Crystal; System; Method; Remark; Harmonic wavenumber of the guest with the glass held still (highest mode) [cm-1]; Harmonic wavenumber of the guest with the glass held still (2nd highest mode) [cm-1]
SiO₂ in a low-density amorphous state; one Kr atom, saddle-point configuration at one amorphous cell's Si10O10 ring bottleneck, nearest atom 2.87 Å from the center in the gas-free matrix, minimum penetrant–matrix distance Kr–O 3.01 Å; r2SCAN+rVV10; the glass is a bond-switching model; 110; 60